Computed values

crystal; space group; case; experimental value; theory; remark; result
Ru2RhNiAl4; P4mm; -; -; MACE-MPA-0 (machine-learned potential); without LO-TO splitting; ω_max(Γ) 353 cm⁻¹
tetragonal RhPd8; I4/mmm; -; -; PET-OMAD-S (machine-learned potential); -; "single-crystal elastic constant C44 75.66 GPa; Poisson's ratio (Hill) 0.393; vL (polycrystal) 4.728 km/s; speed of sound (shear waves, polycrystal) 1.989 km/s; Debye temperature from elastic wave velocities 275.1 K"
monoclinic HfPdNi2Si4; Pm; uniaxially strained by +1.2% along [001]; -; PBEsol; -; "maximum distance from Pd to its first-shell neighbors 3.089 angstrom; average Poisson strain -0.478 %"
monoclinic La3Zn2Ga4; C2/m; -; -; PBEsol; -; average distance from the Ga site to the atoms in its nearest-neighbour shell 2.948 angstrom
ScNiO3; R-3c; -; -; HSE06; -; magnetization M 0.2 μB per atom
Ni3AuAl2; P6/mmm; -; -; PBEsol; -; cell volume per atom 14 Å³/atom
tetragonal Sr2ScO3F; P4/nmm; -; -; SevenNet-l3i5 (machine-learned potential); without LO-TO splitting; ω_max(Γ) 618 cm⁻¹
trigonal Se; P3121; -; a = 4.36, c = 4.95 Å (gray (hexagonal)); r²SCAN+D3(BJ); doubtful; a-axis length 4.318 angstrom
triclinic SrAsP2; P-1; -; -; r²SCAN; -; cell volume per atom 24 Å³/atom
monoclinic Ga5N3As2; Cm; -; -; r²SCAN; -; E_form -0.3 eV atom⁻¹
tetragonal NaMnAs; P4/nmm; at p = 4.5 GPa; -; r²SCAN; doubtful: it relaxed to a cell whose proportions differ from the given one's by over 8%; "D(E) averaged from about 0.2 eV below to about 0.2 eV above EF 0.487 states/eV per atom; DOS spin polarization near EF -31.66 %; GH 27.88 GPa; aggregate Young's modulus Y (VRH) 69.90 GPa; single-crystal elastic constant C11 94.33 GPa; single-crystal elastic constant C12 18.16 GPa"
monoclinic IrNiFe2Ag3; Cm; -; -; r²SCAN; -; calculated energy band gap 0.0 eV
rhombohedral Pb2CoTeO6; R-3; uniaxially strained by +1.2% along [0001]; -; PBEsol; -; magnetization M 0.3 μB per atom
tetragonal Ta2Ag9Ni; P4/mmm; -; -; EV93; doubtful: a missing or small moment may come from starting with too little spin, or none; magnetization M 0.0 μB per atom
Li2CaMgF6; R3; -; -; SevenNet-l3i5 (machine-learned potential); -; cell volume per atom 12 Å³/atom
hexagonal YNi3Si2; P6/mmm; -; -; PET-OMat-S (machine-learned potential); -; cell volume per atom 14 Å³/atom
monoclinic Zr3PdSi3; C2/m; (001)-plane biaxial strain: +4.5%; -; r²SCAN; -; "maximum distance from Pd to its first-shell neighbors 2.515 angstrom; lattice strain Δd/d0 of the (001) planes -3.093 %"
trigonal ordered In0.25Ga0.75Sb0.5As0.5; P3m1; -; -; PBEsol+D3; -; E_form -0.1 eV atom⁻¹
tetragonal ordered Fe3Sn0.5Si0.5; P4/mmm; without spin polarization; -; r²SCAN; doubtful: it relaxed to a cell whose proportions differ from the given one's by over 8%; D(E) averaged from about 0.2 eV below to about 0.2 eV above EF 1.825 states/eV per atom
Ag2InAlSSe3; P1; -; -; HSE06; -; "calculated minimum direct band gap 1.807 eV; optical transition energy (median) 6.324 eV"
hexagonal Fe6GaGe2; P-62m; -; -; PBEsol; -; wavenumber of the lowest-lying optical phonon at the Brillouin zone centre (negative if imaginary) 37.63 cm⁻¹
tetragonal Rh4Zn3Sn; I4/mmm; -; -; PET-MAD-S 1.6 (machine-learned potential); without LO-TO splitting; ω_max(Γ) 225 cm⁻¹
cubic Ba2TiSnO6; Fm-3m; -; -; SevenNet-l3i5 (machine-learned potential); -; cell volume per atom 14 Å³/atom
cubic CeNi; Pm-3m; -; -; PBEsol; -; "vL (polycrystal) 3.288 km/s; speed of sound (shear waves, polycrystal) 0.707 km/s; Debye temperature from elastic wave velocities 90.52 K"